Computed values

reaction Al(dmap)(CH3)2* → Al(CH3)2* + dmap* on Al/Cu-terminated θ-CuAl2(101), dmap: 1-dimethylamino-2-propoxide
functional: RPBE//rev-vdW-DF2
remark: DFT didn't follow the whole path
activation energy from the adsorbed reactant: 0.89 eV
transition-state energy relative to the gas-phase reactant: 0.70 eV

bare Ge(100) p(2×2) surface with tilted dimers, C atom (in C6H14N; bonded to H, N and 2 C; one of 2 alike) of the adsorbed product of the step SiH3(NiPr2) → SiH3* + NiPr2*, adsorbate coverage of 0.78 per nm²
functional: r2SCAN ΔSCF on r2SCAN+rVV10 geometries
remark: its lab check passed, but had no case like this; the product may have lower forms
binding energy Eb of the carbon 1s level with respect to the vacuum level of the surface without adsorbates (calibrated to one measured line): 290.33 eV

AlOs in Pm-3m, No. 221, suspended 0.83 nm diameter [100]-oriented nanowire, 12-atom Al6Os6 repeat unit
functional: PBEsol on rescaled r2SCAN geometries
remark: functionals differ widely on its moments; its moments gain little, and may vanish with more k-points
g(EF), electronic density of states per atom at the Fermi level: 0.923 states/(eV atom)

non-crystalline In-Zn oxide of metal composition In:Zn = 1:2, O atom (bonded to 3 Zn; 2.63 Å from the defect) at an O vacancy (charge 0; the missing O was bonded to 3 Zn; nearest metals Zn at 1.5 Å, Zn at 1.7 Å, Zn at 1.7 Å, Zn at 2.9 Å and Zn at 3.2 Å)
functional: HSE06 on r2SCAN geometries
remark: such values missed their lab check; a learned potential made the glass
¹⁷O quadrupole coupling C_Q (eQV_zz/h): 4.91 MHz

uncovered (0001) face of ruthenium, band of the skeletal bend at Mo bonded to five F and three Ru (mixed with the skeletal bend at Ru bonded to F and 9 Ru; one mode per cell) at the reacting site after the step MoF6 → MoF5* + F*, supercell cross-section 1.0 nm²
functional: DFT-PBEsol
remark: such values missed their lab check in r2SCAN+rVV10; the product may have lower forms
harmonic normal-mode frequency: 307 1/cm

amorphous InGaZnO_x (In/Ga/Zn molar ratio 2/1/3), O atom (bonded to 1 In and 2 Zn; 4.00 Å from the defect) at an O vacancy with one H 3.6 Å away (charge -1; as H on metal; the missing O was bonded to 1 In, 2 Ga and 1 Zn; the metals nearest to the vacant site are Ga at 1.3 Å, In at 1.7 Å, Zn at 2.7 Å, Ga at 3.1 Å and Zn at 3.3 Å)
functional: HSE06 on r2SCAN geometries
remark: such values missed their lab check; a learned potential made the glass; metals trap two of the electrons, and in HSE06 such forms are almost never as stable as charge +1
¹⁷O quadrupole coupling C_Q (eQV_zz/h): 5.27 MHz

α-cristobalite SiO2(101) with 4.9 single silanols per nm², reaction O-Ta(NMe2)4* + H2O2 → O-Ta(NMe2)3(OOH)* + HNMe2 (co-reactant's ligand exchange; following O-H* + Ta(NMe2)5 → O-Ta(NMe2)4* + HNMe2; the grafted Ta is bonded to one O of the surface), 1.63 nm² cell
functional: transition-state theory on rev-vdW-DF2//r2SCAN+rVV10
remark: r2SCAN+rVV10 missed its lab check on barriers; a lower path may exist
base-10 logarithm of the forward reaction rate (s⁻¹ per vacant site) for the gaseous reactant at 1 Torr and 300 °C: 4.6
base-10 logarithm of the forward reaction rate (s⁻¹ per vacant site) for the gaseous reactant at 1 Torr and 400 °C: 4.1
log_10 k(100 °C) for barrier crossing by the adsorbed reactant (k in s⁻¹): 9.1
log_10 k(200 °C) for barrier crossing by the adsorbed reactant (k in s⁻¹): 9.9
log_10 k(300 °C) for barrier crossing by the adsorbed reactant (k in s⁻¹): 10.4
log_10 k(400 °C) for barrier crossing by the adsorbed reactant (k in s⁻¹): 10.7

bixbyite In2O3 in Ia-3, Mn on In's site, C2-symmetric In site, charge +2, 2 unpaired electrons, no free-carrier scattering, 1e20 defects/cm³, 300 K, relaxation-time approximation
functional: HSE06 (partly with r2SCAN force constants) + T-matrix and Boltzmann transport
remark: the same calculation in r2SCAN missed its lab check on dopants that give free carriers; the defect's scattering is probably a little low; leaves out scattering by the defect's spin or reorientation
frequency below which phonons contribute 50% of κL: 1.2 THz
phonon mean free path ℓ at which the normalised accumulated κ is 50%: 160 nm

F-43m AlSb host with magnesium incorporated at 3.12% of the aluminum lattice positions (5.4×10²⁰ cm⁻³), periodically arranged neutral impurities, cell dimensions from r2SCAN+rVV10 for the undoped crystal, no spin-orbit interaction
functional: TASK on r2SCAN geometries
remark: not checked against measurements
folding-corrected band slope dE/dk at the Fermi surface relative to the undoped band's: 0.96
Bloch character of the unfolded band at the Fermi energy: 91 %
projection of the band onto Mg atoms at the Fermi surface: 0.5 %
fraction of the band on the replaced host atom prior to doping, at the Fermi surface: 0.4 %

monoclinic Hf0.5Zr0.5O2, space group P21/c, with La on 12.5% and Mo on 6.25% of cation sites, cell and ions relaxed to zero stress, single Hf13Zr13La4Mo2O64 SQS cell
functional: r2SCAN+rVV10
remark: the monoclinic phase is strongly distorted
Bader charge of La (average): 2.16 e
Bader charge of Hf (average): 2.72 e
Bader charge of Zr (average): 2.68 e
Bader charge of Mo (average): 2.88 e
Bader charge of O (average): -1.32 e

hexagonal La2O3, C_O center, M_tot = 1 μ_B at q = -1, M_tot = 0 μ_B at q = -2
functional: DD-r2SCAN
configuration-coordinate difference ΔQ between the q = -1 and q = -2 equilibrium geometries: 2.15 amu^½ Å
largest atom displacement on changing charge state, -1/-2: 0.06 Å

otherwise clean Si(001)-2×1, with its top layer of Ge, reaction SbH* → Sb* + H* (decomposition of an adsorbed fragment; the group's H moves to a surface Ge atom that is two bonds from its site) bridging the two atoms of one dimer (Ge and Ge), 2.36 nm² cell
functional: r2SCAN+rVV10
Δμ⊥ per cell (TS minus unreacted surface, positive toward vacuum): -0.11 e Å
Hirshfeld charge Q_Hirsh (reacting Ge, TS): 0.02 e
Hirshfeld charge Q_Hirsh (reacting Sb, TS): 0.04 e
Hirshfeld charge Q_Hirsh (reacting H, TS): -0.07 e

vapor-phase conversion of RhCl(CO) into RhH(SH)Cl(CO) via H2S oxidative addition
functional: PW6B95-D3(BJ)//ωB97X-D3(BJ)
remark: the same calculation in ωB97M-V missed its lab check on transition metals' reaction enthalpies
enthalpy change of the reaction at 298 K: -99.7 kJ/mol

C in Fd-3m, Ca on C's site, neutral
functional: r2SCAN + T-matrix and Boltzmann transport
remark: this method missed its lab check; rough, as it's largely extrapolated to long waves; rough, as its electronic state depends on the k-points; sensitive to a small gap between the defect's levels
phonon heat conductivity for 1 × 10²¹ defects per cubic centimeter at 300 K: 157 W m-1 K-1

SiHCl3 adsorbed on Si-terminated PtSi(011) (axes b < a < c) precovered with 3.8 CH2CHCH2 per nm², cell cross-section 1.58 nm^2
functional: rev-vdW-DF2
remark: this method missed its lab check on clean surfaces
surface binding energy of the adsorbate, Eb (negative if bound): -0.44 eV
ΔΔE_ads vs. clean surface (positive = weaker binding): -0.06 eV

clean Ag(111) single-crystal surface, ordered monolayer of the amine C12H27N (R-NH2 → RNH2*, R = dodecyl)
functional: BEEF-vdW on rev-vdW-DF2 geometries
remark: not checked against measurements; a small difference, which magnifies errors; at one density or more, not every molecule is bonded to the surface
energy change per molecule added on taking the packing density from 4.63 to 5.56 per nm² (negative if energy is released): -1.6 eV

single O atom on free-standing 1L h-BN with a 21.8° 5–7 tilt grain boundary and B–B bonds, the relaxed defect's faces differ, one named the top side
functional: transition-state theory on HSE06-D3(BJ) on r2SCAN+rVV10 geometries
remark: not checked against measurements; bonds of the sheet break open; only between two bound sites, not for getting free; leaving the opening costs more; rough, by a factor of ten or more; no tunnelling
log10 of the escape rate through the sheet in s⁻¹ from where it lands coming from above, T = 25 °C: -24.7
log10 of the escape rate through the sheet in s⁻¹ from where it lands coming from above, T = 400 °C: -3.7

diffusion of the interstitial O in bulk CoSi2
functional: RPBE
remark: the same calculation in r2SCAN missed its lab check
Em: 0.88 eV

dissociation of adsorbed MoOCl4 into adsorbed MoOCl3 and Cl on H-covered, Si-terminated tetragonal MoSi2(112) (7.3 H nm⁻²), cell cross-section 1.24 nm^2
functional: rev-vdW-DF2
remark: this method missed its lab check on clean surfaces' barriers; the saddle has no imaginary mode on a rigid slab; the surface itself rearranges; the layer rearranges into a higher form than its reference, and a lower one may exist; any barrier to entering the layer is left out
transition-state energy relative to the gas-phase reactant: -2.04 eV

gaseous InHI, name: hydridoiodoindium
functional: G0W0@ωB97X-D3(BJ)//ωB97X-D3(BJ)
remark: not checked against measurements
ionization energy of occupied level 1, counted from the highest, degenerate levels grouped: 8.1 eV
ionization energy of occupied level 2, counted from the highest, degenerate levels grouped: 9.7 eV
ionization energy of occupied level 3, counted from the highest, degenerate levels grouped: 9.8 eV
ionization energy of occupied level 4, counted from the highest, degenerate levels grouped: 10.4 eV
ionization energy of occupied level 5, counted from the highest, degenerate levels grouped: 11.1 eV
ionization energy of occupied level 6, counted from the highest, degenerate levels grouped: 13.4 eV

Re diffusion along the Rh(111)/Al-terminated α-Al2O3(0001) coincidence interface, surface cell ratio 3:1, misorientation 30°, ε1 = -2.2% and ε2 = -2.2% in Al2O3
functional: DFT-PBEsol
remark: the same calculation in r2SCAN missed its lab check; an idealized interface; not relaxed in its magnetic state; the cell's two interfaces act on each other across the thin layer
activation energy in the easiest direction minus the bulk value: -0.83 eV
activation energy in the easiest direction minus the bulk value, plus the segregation energy: -1.09 eV

NF3 on the chlorinated monoclinic HfO2(-111) slab, terminal Cl at 2.3 nm⁻² and bridging Cl at 6.9 nm⁻², associative (non-dissociative) adsorption at 0.76 nm⁻²
functional: ωB97M-V//r2SCAN+rVV10
remark: not checked against measurements
adsorption energy, negative when adsorption is favourable: -0.22 eV

CW in P-6m2, No. 187, WC-type phase, hydrostatically compressed to 4 GPa, then sheared along [1-100] on (0001), other stresses kept at their preload values, stress and strain measured from the preloaded state
functional: DFT (r2SCAN)
enthalpy per atom relative to the unsheared state at a shear strain of 1.4%: 2.1 meV per atom
enthalpy per atom relative to the unsheared state at a shear strain of 3.5%: 12.8 meV per atom
enthalpy per atom relative to the unsheared state at a shear strain of 7%: 50.6 meV per atom
enthalpy per atom relative to the unsheared state at a shear strain of 10.5%: 110.9 meV per atom
enthalpy per atom relative to the unsheared state at a shear strain of 12.2%: 148.0 meV per atom
enthalpy per atom relative to the unsheared state at a shear strain of 14%: 188.2 meV per atom

gas-phase dissociative ionization e⁻ + La(NH2)(NMe2)2 → La(NH2)(NMe2)⁺ + NMe2 + 2 e⁻
functional: r2SCAN-D4//ωB97X-D3(BJ)
remark: not checked against measurements
thermodynamic threshold (T = 0 K): 7.91 eV

amorphous In-Zn oxide (In:Zn = 1:1), O atom (neighbours Zn at 1.93 Å (which has 4 O), Zn at 2.05 Å (5 O), Zn at 2.05 Å (6 O), In at 2.12 Å (6 O)), defect-free, quenched sample 6, 1 eV broadening, energy scale calibrated to ZnO's measured peak
functional: r2SCAN with half a core hole
remark: not checked against measurements; a learned potential made the glass
σ_peak (O K-edge absorption, 1st of 2 peaks): 1.25 Mb
X-ray absorption cross-section σ at the 2nd of 2 O K-edge peaks: 0.98 Mb

ordered Hf0.5Zr0.5O2 in Pc, No. 7, Sc_Hf-Y_Zr pair, polar orthorhombic phase, Hf and Zr in alternate (001) planes, charge -1, spin 1/2, about C1 symmetry, nucleus: Zr with 7 O at 1.99 to 2.27 Å, 3.13 Å from the atom with the most spin
functional: r2SCAN on HSE06 geometries
remark: this charge is never the stable one
quadrupolar coupling constant of ⁹¹Zr: 29.1 MHz
spin density integrated over the atom's Voronoi cell: -0.005 electrons

wurtzite AlN, Be_Al-H_i pair, charge -1, spin 1/2, about Cs symmetry, nucleus: Be with 4 N at 1.81 to 1.86 Å, part of the defect, 2.37 Å from the atom with the most spin
functional: PBEsol on HSE06 geometries
remark: this charge is never the stable one
isotropic hyperfine coupling constant for ⁹Be: -1.07 MHz
⁹Be anisotropic hyperfine parameter b (A∥ = a + 2b): -0.43 MHz
e²qQ/h (⁹Be): -0.12 MHz
spin density integrated over the atom's Voronoi cell: 0.003 electrons

aqueous conversion of [Pb(C4H5O6)(H2O)4]⁺ (roughly square pyramidal, singlet, ligand bound by 1 carboxyl O, protonated at alcohol O ×2 and carboxyl O) to [Pb(C4H5O6)(H2O)2]⁺ (pyramidal, with the ion at the apex, singlet, ligand bound by 1 alcohol OH and 1 carboxyl O, protonated at alcohol O, carboxyl O and coordinated alcohol O), balanced by liquid water; ligand, in any protonation state: L-tartrate
functional: LC-ωPBE-D3(BJ)/SMD//B3LYP-D4 with no outer waters
remark: not checked against measurements
ΔG° at 25 °C: -9.8 kJ/mol

monoclinic Ga2O3, Si_Ga-Zn_Ga pair, lowest-energy configuration for each charge state
functional: hybrid DFT (HSE06)
remark: not checked against measurements
relaxation volume at charge +1, Fermi level at the top of the valence band: -0.5 Å3
relaxation volume of the defect with charge +1, electron chemical potential at the CBM: 6.9 Å3

La at the Cu(111)/β-Si3N4(0001) coincidence interface, 0.50 nm² of interface per solute atom, surface cell ratio 9:1, relative rotation 0°, residual Si3N4 strain -0.3% / -0.3%
functional: DFT-PBEsol
remark: not checked against measurements; an idealized interface, with no sites tried inside the Si3N4
min E_seg vs. substitutional solute in bulk Cu (E_seg < 0: segregation favored): -2.77 eV

β-Si3N4(10-10) with 4.5 NH2 and 4.5 NH per nm², etch step (*N)2SiF2 + HF(g) + H2O(g) → (*N)SiF3 + *NH + H2O(g) (HF breaking the Si-N back bond, with H2O as the proton's relay; once the site has reacted with 1 HF), 1.32 nm² cell
functional: HSE06-D3(BJ)//r2SCAN+rVV10
remark: not checked against measurements
total binding energy of the two coadsorbed reactants relative to the free molecules and surface (negative if bound): -1.43 eV
energy of the separated products relative to the separated reactants: -1.07 eV
adsorbed product complex energy with respect to the isolated reactants: -1.66 eV
desorption energy E_des of the volatile product: 0.58 eV

non-crystalline In-Ga oxide of metal composition In:Ga = 2:1, In atom (bonded to 6 O; 3.02 Å from the defect) at interstitial H (charge -1; as H on metal; nearest metals In at 1.8 Å, In at 1.9 Å, In at 2.9 Å, In at 3.0 Å and Ga at 3.7 Å)
functional: DFT (r2SCAN)
remark: such values missed their lab check, which had only other elements; a learned potential made the glass; usually not the lowest form at this charge
quadrupole coupling constant C_Q of ¹¹⁵In: 175 MHz
asymmetry ηQ of the quadrupole coupling tensor: 0.67